First-principles data

According to DFT (r2SCAN), Ba3 Bi1 O6 Sr1 in R-3, no. 148 has an in-plane (ab) electron effective mass of 1.3 m_e and an electron m* (∥ c) of 1.1 m_e.
At the DFT (r2SCAN) level, Hf2 Si4 W3 in P21/c, no. 14 shows a width of the hyperbolic region of 0.00 eV and an interband ε2 averaged over 800–2500 nm of 47.
At the r²SCAN shifted to the HSE06 gap level, Hf2 O7 Sc2 in C2/m, no. 12 shows a refractive index at 589 nm nearly normal to the ab plane of 1.90, a refractive index nb at 589 nm of 1.91 and a RI at 589 nm (vibration direction 5° from a) of 1.95.
At the DFT (r2SCAN) level, Cs1 La1 O2 in P63/mmc, no. 194 shows a theoretical electronic band gap of 3.4 eV.
According to hybrid DFT (HSE06), F7 Pu1 Tc1 in P21, no. 4 has a theoretical electronic band gap of 2.2 eV.
At the DFT (r2SCAN) level, Mg2 Mo1 O7 Se1 in P21, no. 4 shows a single-crystal elastic constant C11 of 117 GPa, a single-crystal elastic constant C12 of 33.7 GPa, a single-crystal elastic constant C13 of 46.7 GPa, a single-crystal elastic constant C22 of 59.0 GPa, a single-crystal elastic constant C23 of 40.3 GPa and a single-crystal elastic constant C33 of 120 GPa.
According to DFT (r2SCAN), Ca3Ga2Ge4O14 in C2 has a m*_DOS (electrons) of 0.39 m_e, a 300 K effective density of conduction-band states NC of 6.1e+18 cm⁻³, an E_CB2 − E_CB1 of 2.40 eV, a hole effective mass mh* of 9.4 m_e, a mdh* of 11 m_e and a NV (300 K) of 9.4e+20 cm⁻³.
At the hybrid DFT (HSE06) level, Ca4 Co5 Fe3 O24 Sr4 in P1, no. 1 shows a theoretical electronic band gap of 0.0 eV.
According to r²SCAN+rVV10, Sc1 Te5 Y4 in I4/mmm, no. 139 has a λ_dip (reflectance) of 530 nm and a reflectance at the dip minimum of 15 %.
According to DFT (r2SCAN), Ba2Sr3Ga5Sn in P-6m2 has an atomic volume of 29 Å^3/atom.
At the r²SCAN+rVV10 level, the 121Sb Mössbauer resonance in parapierrotite (TlSb5S8) shows a site-averaged isomer shift δIS (rel. to InSb) of -5.19 mm/s.
At the DFT (r2SCAN) level, Ir1 Pd2 Te2 in Ibam, no. 72 shows a reflectance at 450 nm of 49 %, a reflectance at 550 nm of 54 %, a reflectance at 633 nm of 54 % and a reflectance at 650 nm of 55 %.
At the DFT (r2SCAN) level, Sc3Ir4Si4 in Immm shows a ρλ along the worst axis of 36.0 ×10⁻¹⁶ Ω m².
At the DFT (r2SCAN) level, Ag2 Cl6 Li2 Mg1 in C2/m, no. 12 shows an E(VB) − E(VB−1) of 0.04 eV.
According to DFT (r2SCAN), C1 Ir1 Rh2 Y1 in P4/mmm, no. 123 has an average Bader volume per Y atom of 13.0 Å³, an average Bader volume per Rh atom of 16.6 Å³, an average Bader volume per Ir atom of 18.6 Å³ and an average Bader volume per C atom of 7.6 Å³.
According to DFT (r2SCAN), Au2 Ga3 in P-3m1, no. 164 has a theoretical band gap in the presence of spin-orbit coupling of 0.00 eV.
At the r²SCAN+rVV10 level, LaCeH2Cl4 in P-6m2 shows an atomic volume of 22 Å^3/atom.
According to DFT (r2SCAN), AgCu(SO4)2 in R-3 has a net magnetization of 0.2 μB per atom.
According to r²SCAN+rVV10, Gd1 S3 Tl1 Zn1 in Cmcm, no. 63 has a m*h,∥c of 0.78 m_e, a mh* along a of 0.84 m_e and a hole mass along the b-axis of 1.9 m_e.
According to DFT (r2SCAN), Ca2 Cu6 Sr1 in P6/mmm, no. 191 has a ΔEf of 0.0 eV per atom.
At the DFT (r2SCAN) level, Ac1 Am1 O7 Zr2 in Imma, no. 74 shows a ΔEf of -3.7 eV per atom.
According to DFT (r2SCAN), Ca4RhO6 in R-3c has an electric field gradient Vzz at Rh of -14.9 ×10²¹ V/m², a ηQ(Rh) of 0.45, an electric field gradient Vzz at O of 8.76 ×10²¹ V/m², a ηQ(O) of 0.15, a magnitude of e²qQ/h at the O site of 5.42 MHz and a highest O NQR frequency of 1.62 MHz.
At the r²SCAN shifted to the HSE06 gap level, Ca2AlTiSi2O9F in P1 shows a RI at 589 nm (vibration direction 19° from a) of 1.77, a refractive index n for 589 nm light polarised at 25° to the c axis of 1.79 and a refractive index at 589 nm in a direction 33° from the b axis of 1.81.
At the r²SCAN+rVV10 shifted to the HSE06 gap level, C38H22Br2N2O6Zn in P-1, no. 2 shows a static refractive index n(0) of 1.95, an optical dielectric constant of 3.79, a 589 nm refractive index of 2.23, a Δn (long-wavelength limit) of 0.447, a birefringence (λ = 589 nm) of 1.006 and a lowest photon energy with direct absorption coefficient α_dir ≥ 1 μm⁻¹ of 2.27 eV.